Computed values

compound & space group & theory & remark & mixing enthalpy with respect to P-3 Li2BaMgP2O8 and P-3 Li2BaMgAs2O8 [meV atom⁻¹] \\
\hline
Li2BaMgAsPO8 & P3 & r2SCAN & doubtful: it includes the strain energy of another functional's geometry & 5.772 \\